With ωB97X-D3(BJ), we obtain for gaseous Ti(OMe)4(NHMe2)⁻ (doublet, anion of: (dimethylamine)tetramethoxotitanium) a Hirshfeld charge on the Ti atom of 0.42 e, a least positive Hirshfeld charge on one methoxo ligand of -0.40 e, a most positive Hirshfeld charge on one methoxo ligand of -0.37 e, a Hirshfeld charge on the dimethylamine ligand of 0.09 e, a Hirshfeld spin population on the Ti atom of 0.89 and a lowest Hirshfeld spin population on one methoxo ligand of 0.01.